Computed values

Calculations on CH2CH2OH adsorbed on Mo(110) precovered with 4.5 N(CH3)2 per nm² (1.12 nm² cell) with rev-vdW-DF2 (remark: the layer rearranges into a higher form than its reference, and a lower one may exist) yield a shortest C-Mo distance (adsorbate C, surface Mo) of 2.23 Å, a shortest H-Mo distance (adsorbate H, surface Mo) of 2.08 Å, a max. C-H bond length (adsorbate) of 1.15 Å, a r(C–C) within the adsorbate of 1.53 Å, a carbon–oxygen bond length in the adsorbate of 1.45 Å and an oxygen–hydrogen bond length in the adsorbate of 0.97 Å.